Computed values

With r2SCAN, we obtain for magnesium- and titanium-codoped wurtzite AlN, with 16.7% and 16.7% of cation sites occupied, respectively (zero pressure, one Al₃₂Mg₈Ti₈N₄₈ SQS, single-domain state) (remark: the same calculation in r2SCAN+rVV10 missed its lab check) a piezoelectric constant d33 of 10.4 pm/V, a piezoelectric constant d31 of -3.8 pm/V, a piezoelectric constant d15 of -2.1 pm/V and a piezoelectric constant d33,f of a clamped film (along c) of 6.98 pm/V. Calculations on Cu_W in a-WN (averaged over sites) with PBEsol on r2SCAN geometries (remark: not checked against measurements; a learned potential made the glass; some hops differ from the host atom's; only 2 sites gave a value; sites were chosen for an easy hop of the host's atom) yield a binding energy to a neighbouring W vacancy (positive if they attract) of 0.00 eV. With harmonic transition-state theory on RPBE//rev-vdW-DF2, we obtain for the reaction TiH(NH)* → TiH* + NH* on N/Ti-terminated TiN(100) a log10 of the forward rate constant in s⁻¹ (200 °C) of -12.0, a log10 of the forward rate constant in s⁻¹ (300 °C) of -7.7, a log10 of the forward rate constant in s⁻¹ (400 °C) of -4.7 and a log10 of the backward rate constant in s⁻¹ (300 °C, per site at unit coverages) of 10.9. With r2SCAN, we obtain for an In atom (neighbours O at 2.09, 2.19, 2.22 and 2.29 Å; H at 1.74 Å; nearest metal Zn at 2.92 Å; 1.74 Å from the defect) at interstitial H (charge -1; as H on metal; nearest metals In at 1.7 Å, In at 2.4 Å, In at 3.1 Å, Zn at 3.3 Å and Zn at 3.6 Å) in a-InGaZnO (In:Ga:Zn = 4:2:3) (remark: not checked against measurements; a learned potential made the glass; usually not the lowest form at this charge; without the cell's charged background, about 0.2 eV higher per unit of positive charge; with the core hole its sign may differ) an initial-state In 1s binding-energy shift (relative to its element's mean in the defect-free film) of -0.09 eV and an initial-state In 1s binding-energy shift (relative to the same atom without the defect) of -0.66 eV. With PBEsol on rescaled r2SCAN geometries, we obtain for a self-supporting film (orientation (111), thickness 0.46 nm) of Mo [Im3̄m] (5 monolayers) a density of states at the Fermi level of 0.719 states/(eV atom). Calculations on interstitial B in BN [F-43m] (charge +2, spin 1/2, about C3v symmetry, nucleus: B with 3 N at 1.48 Å and 3 B at 1.72 Å, part of the defect and with the most spin) with HSE06 (remark: this charge is never the stable one; in a test radical the isotropic part was over 25% off the all-electron value) yield an isotropic ¹¹B hyperfine coupling a of 60.3 MHz and an axial ¹¹B hyperfine coupling b (A∥ = a + 2b) of 52.5 MHz. Calculations on oxygen-site nitrogen (N(O)) in argutite (GeO₂) (defect charge 0, electron spin 1/2, point symmetry close to C_2v) with PBEsol on HSE06 geometries yield a net spin on all the Ge atoms of -0.02 electrons, a net spin on all the N atoms of 0.79 electrons and a net spin on all the O atoms of 0.23 electrons. With r2SCAN on r2SCAN+rVV10 geometries, we obtain for a Pbcn HfO₂ (100) slab in vacuum (4 cation layers) (hkl relative to a 4.9 Å × 5.7 Å × 5.2 Å cell, unpassivated) (remark: not checked against measurements) a surface energy (mean of both faces) of 2.1 J/m², an energy relative to the bulk monoclinic (P21/c) phase of 1072.2 meV per cation, an energy of the crystal that it was cut from relative to the bulk monoclinic (P21/c) phase of 92.7 meV per cation and a magnitude of the difference between its faces' vacuum levels of 0.00 eV. With r2SCAN, we obtain for substitutional Si on the Ge site at the 90° Shockley partial dislocation in Ge [Fd3̄m] (Burgers vector 1/6⟨112⟩, line along ⟨110⟩, glide plane (111), core structure: glide set, with the double-period reconstruction, one defect per 16.1 Å of line) (remark: this method missed its lab check in Si) a binding energy to the dislocation (positive if they attract, charge 0) of 0.08 eV. Calculations on the reaction aniline → C6H6N* + H* (by C-H scission) on bare Cu(100) (1.01 nm² cell, gas at 10 Pa) with transition-state theory on rev-vdW-DF2//r2SCAN+rVV10 (remark: this method missed its lab check on sticking probabilities; assumes that the H is carried off; with estimated vibrations) yield a log10 of the net rate per site in s⁻¹, ignoring competing reactions (150 °C) of -4.1, a log10 of the net rate per site in s⁻¹, ignoring competing reactions (250 °C) of -3.4, a log10 of the net rate per site in s⁻¹, ignoring competing reactions (350 °C) of -3.0 and a log10 of the net rate per site in s⁻¹, ignoring competing reactions (450 °C) of -2.6. With r2SCAN+rVV10, we obtain for Pca21-phase Hf₀.₅Zr₀.₅O₂ doped with 3.12% Gd and 3.12% Ga (cation-site basis) and containing 1.56% compensating O vacancies (O-site basis) (mechanically free, single Hf₁₅Zr₁₅GdGaO₆₃ SQS, monodomain, long axis as 1, polarization as 3, sign of P taken from the fluorite reference) (remark: not checked against measurements) an elastic constant C44 of 79 GPa, an elastic constant C55 of 77 GPa and an elastic constant C66 of 116 GPa. Calculations on an O atom (bonded to 2 In, 1 Ga and 1 Zn at 1.90 to 2.41 Å) in amorphous In-Ga-Zn oxide (In:Ga:Zn = 3:1:2) (defect-free, quenched sample 1) with HSE06 on r2SCAN geometries (remark: such values missed their lab check; a learned potential made the glass) yield a quadrupole coupling C_Q of ¹⁷O of 3.65 MHz. Calculations on the reaction Hf(NMe2)4 → Hf(NMe2)3* + NMe2* (Hf(NMe2)4 = tetrakis(dimethylamido)hafnium) at a full inhibitor layer of thiophene (bound by thiophene → C4H4S*; 2.5 per nm²) on bare ruthenium(0001) (1.57 nm² surface unit cell) with optB88-vdW//r2SCAN+rVV10 (remark: not checked against measurements) yield a reaction energy (from the separated reactants to the adsorbed products) of -0.23 eV. Calculations on the splitting of surface-bound SiHCl₃ into adsorbed SiCl₃ and one hydrogen adatom on the silicon-terminated (112) face of tetragonal MoSi₂ precovered with 12.1 oxygen atoms per square nanometer (1.24 nm² surface supercell) with rev-vdW-DF2 (remark: this method missed its lab check on clean surfaces' barriers; the layer has a lower arrangement that the search missed; the surface itself rearranges; may include a further rebuilding of the surface; only an estimate, as no saddle converged) yield an energy of the transition state relative to the gas-phase reactant of 0.41 eV. With PBEsol on r2SCAN+rVV10 geometries, we obtain for a free-standing rutile (P42/mnm) TiO₂(001) slab with 12 cation layers (without adsorbed species) (remark: not checked against measurements; these methods wrongly put other TiO2 phases below rutile) an energy relative to the bulk rutile (P42/mnm) phase of 290.9 meV per cation. Calculations on the reaction Si-H + H2O → Si-OH + H2 of one molecule with one Si-H bond in a-SiC:H (42 at.% H, Si₄₀C₄₄H₆₀) (local environment of one 1.49 Å bond selected for low product-state energy: target Si linked to 1 H and 3 C, outgoing H to 1 Si) with r2SCAN+rVV10 (remark: the glass is a bond-switching model) yield a computed gap of the cell at Γ (before the molecule comes) of 2.92 eV, a computed gap of the cell at Γ (with the molecule beside it, before it reacts) of 2.92 eV, a computed gap of the cell at Γ (at the transition state) of 2.88 eV and a computed gap of the cell at Γ (in the product) of 2.93 eV. With r2SCAN, we obtain for a Ga atom (with a share of the trapped electrons; neighbours O at 1.90, 1.90, 2.02 and 2.18 Å; nearest metal In at 2.65 Å; 1.71 Å from the defect) at an O vacancy holding one H (charge -1; as H on metal; the missing O was bonded to 1 In and 2 Ga; nearest metals In at 1.5 Å, Ga at 1.7 Å, Ga at 2.7 Å, Ga at 3.5 Å and In at 3.7 Å) in amorphous indium-gallium oxide (1:1 In:Ga) (remark: a learned potential made the glass; metals trap two of the electrons, and in HSE06 such forms are almost never as stable as charge +1) a gain of s electrons in the atom's sphere (relative to the same atom without the defect) of 0.05. Calculations on As on Al's site in α-Al2O3 [R-3c] (charge +2, no free-carrier scattering, 1e20 defects/cm³) with r2SCAN + T-matrix and Boltzmann transport (remark: this method missed its lab check on dopants that give free carriers; the defect's scattering is probably a little low) yield a lattice thermal conductivity at 300 K (perpendicular to c) of 32.3 W/(m K) and a lattice thermal conductivity at 300 K (along c) of 33.4 W/(m K). With r2SCAN+rVV10 with HSE06 band edges, we obtain for the ruthenium interstitial (Ruᵢ) in hexagonal CdS (remark: a lower state may be missing; less sure for a partly filled d or f shell) a transition level above valence band (+2/+1) of 1.30 eV, a transition level below conduction band (+2/+1) of 0.93 eV, a transition level above valence band (+1/0) of 1.75 eV and a transition level below conduction band (+1/0) of 0.48 eV. Calculations on the reaction OH(surface) + HCl(g) → Cl(surface) + H2O(g) on rearranged OH-terminated amorphous SiO₂ with 2.8 OH/nm² replaced by Cl (surface unit cell of 1.45 nm²) with r2SCAN+rVV10 (remark: not checked against measurements; a rebuilt layer, which a real surface needn't reach; one patch of a glass that a learned potential made) yield a mean reaction energy (from zero up to this coverage) of 0.21 eV and a mean reaction energy (from 1.4 per nm² up to this coverage) of 0.23 eV. Calculations on a C dangling bond (three Si back bonds) near the interface of SiO₂ with the polar faces of 4H-SiC (0.8 Å into the 4H-SiC from interface 2, the C face, (000-1), of 4H-SiC against SiO2, total charge 0, reaction: C-F + H2O → C-OH + HF) with RPBE (remark: one path at one site in one model; an end point may not be fully relaxed; the reactants have a lower arrangement; not checked against measurements) yield an energy of the initial state relative to the neutral passivated site alone and H2O in the gas of 0.36 eV. With r2SCAN ΔSCF, we obtain for Ga on Zn's site next to a vacancy of Zn in InGaZnO4 [P2/m] (Ga and Zn ordered in rows, charge -1, atom: O with 3 Ga at 1.85 to 2.03 Å, 2.0 Å from the defect) (remark: such values missed their lab check) a core-level O 1s binding-energy shift (relative to the same site in the perfect crystal) of -0.40 eV, a core-level O 1s binding-energy shift (relative to the mean over O's sites in the perfect crystal) of -0.14 eV, an initial-state part of the O 1s shift (relative to the same site in the perfect crystal) of -0.52 eV and a final-state (screening) part of the O 1s shift (relative to the same site in the perfect crystal) of 0.12 eV. Calculations on the gas-phase reaction BH2(CF3) → BH(CF3) + H with PBE0-D3(BJ) (remark: not checked against measurements) yield a bond dissociation enthalpy at 298 K of 430.6 kJ/mol and a reaction entropy at 298 K and 1 bar of 119 J/(mol K). With PBEsol, we obtain for Pca2₁ ZrO₂ with 6.25% Sc on cation sites, compensated by vacancies on 1.56% of O sites ((001) thin film, in-plane biaxial strain 0%, one Zr₃₀Sc₂O₆₃ quasirandom supercell, homogeneous ferroelectric switching along the Pbcm path in which O²⁻ penetrates the cation planes) (remark: not checked against measurements) a switching barrier of 137.5 meV per formula unit, an energy of the reversed state relative to the start, with the dopants left in place of 1.5 meV per formula unit and a spontaneous polarization (half the charge switched along c) of 66.2 μC/cm².